CoRuVSi<sub>3</sub> (R3m), (0001) in-plane biaxial strain of +1%; r2SCAN; out-of-plane strain normal to (0001): -0.846 %
Ni<sub>2</sub>Ti (Cmcm), uniaxial strain ε = -1% along [010]; WC (remark: doubtful: the average over energy may be far from the value at the Fermi level itself, and can even change the other way); density of states within about 0.2 eV of the Fermi energy: 0.905 states/eV per atom
NbTi3C4 (Cmmm); HSE06; formation enthalpy: -0.98 eV atom⁻¹
ordered Hf<sub>1.25</sub>Zr<sub>0.75</sub>S (Cm); PBEsol; formation enthalpy: -1.13 eV atom⁻¹
SnIn<sub>5</sub> (Cmmm); LDA (remark: doubtful: it includes the strain energy of another functional's geometry); formation enthalpy: 0.02 eV atom⁻¹
InNaLi<sub>2</sub>Cl<sub>6</sub> (R3), (10-10) in-plane biaxial strain of -0.8%; GW (G0W0 from HSE06); theoretical energy gap: 6.83 eV
Ag<sub>2</sub>ScSr (P4/mmm); r2SCAN; Fermi velocity averaged over the Fermi surface: 4.222 10⁵ m/s; directionally averaged bare plasma frequency: 4.553 eV; ħω_p,ab: 4.846 eV; Drude plasma energy ħω_p along the c axis: 3.901 eV; direction-averaged ρλ: 11.09 10⁻¹⁶ Ω m²; ab-plane ρ × λ: 10.04 10⁻¹⁶ Ω m²
CoEuGe<sub>3</sub> (I4mm); SevenNet-l3i5 (machine-learned potential) (remark: without LO-TO splitting); maximum zone-center phonon frequency (no LO-TO splitting): 291 cm^-1
SnCuAuZr (F-43m); r2SCAN (remark: doubtful); Fermi velocity averaged over the Fermi surface: 4.586 10⁵ m/s
ordered Ga<sub>0.5</sub>Al<sub>0.5</sub>BN<sub>2</sub> (Pm), (010) in-plane biaxial strain of -1.5%; r2SCAN-L; theoretical energy gap: 4.26 eV
InMg<sub>2</sub>N (P6<sub>3</sub>/mmc); WC; density of states within about 0.2 eV of the Fermi energy: 0.273 states/eV per atom
SnTiS<sub>3</sub>Se (Pm), under 2 GPa pressure; OFR2; density of states within about 0.2 eV of the Fermi energy: 0.231 states/eV per atom
ordered Sc<sub>0.375</sub>In<sub>0.375</sub>Al<sub>0.25</sub>N (P2/m), uniaxial strain ε = -3% along [010]; PET-OMAD-S (machine-learned potential); atomic volume: 10.8 Å^3/atom
ordered ZnSn<sub>0.5</sub>Si<sub>0.5</sub>As<sub>2</sub> (I-42m), (001) in-plane biaxial strain of -0.8%; PET-OMAD-S (machine-learned potential) (remark: without LO-TO splitting); maximum zone-center phonon frequency (no LO-TO splitting): 402 cm^-1
Al<sub>2</sub>Na<sub>2</sub>P<sub>2</sub>S (C2/m); PBEsol; formation enthalpy: -0.72 eV atom⁻¹
SnCa<sub>3</sub>Sr<sub>3</sub>S<sub>8</sub> (R-3m); rev-vdW-DF2; formation enthalpy: -1.96 eV atom⁻¹